regular Si–O bond near the interface of orthorhombic-phase HfO2(100) on amorphous SiO2, 0.6 Å into the amorphous SiO2 from interface 1, total charge 0, reaction: among the atoms of Si-O + H2O, a step that breaks Hf-O, Hf-O and O-H and forms Hf-O and O-H | RPBE (remark: one path at one site in one model; a more direct path may be much lower; not checked against measurements) | activation energy of the forward reaction: 2.04 eV | activation energy for the reverse reaction, Ea,r: 0.44 eV
regular O atom near the interface of SiO2 on 4H-SiC(1-100), 1.1 Å into the amorphous SiO2 from interface 1, total charge +1, reaction: H in a bond of the channel → H on the interface's O | HSE (remark: one path at one site in one model; not checked against measurements) | activation energy of the forward reaction: 1.25 eV | activation energy for the reverse reaction, Ea,r: 2.06 eV | energy of reaction (final minus initial state): -0.81 eV